α-cristobalite SiO2(101) with 4.9 single silanols per nm², band of the skeletal bend at C bonded to O and Ru (mixed with the skeletal bend at Ru bonded to six C and O; bend of OH bonded to Ru and Si; the 3rd highest in wavenumber of 3 such; one mode per cell) at the reacting site after the step Ru(chd)(CO)3 → Ru(chd)(CO)2* + CO (chd = 1,3-cyclohexadiene), 1.6 nm² cell / rev-vdW-DF2 (remark: such values missed their lab check in r2SCAN+rVV10; the product may have lower forms; less sure, as it couples to atoms that were held) / harmonic vibrational frequency: 429 cm^-1